## pristine Mo(110), surface Mo atom (bonded to 10 Mo, and to O and Mo of the adsorbate; level with the adsorbate-free surface's top heavy atom) beside intact adsorbed MoO2Cl2, θ = 0.89 nm⁻²
r2SCAN+rVV10 results
remark: partly dissociated, with a bond stretched by over 18%; at best metastable, as a reacted form is lower
minimum Mo–Mo bond length: 2.66 Å
longest Mo–Mo bond length: 3.20 Å
substrate–adsorbate bond distance d(Mo–O): 2.12 Å
d(Mo–Mo) to the adsorbate: 2.50 Å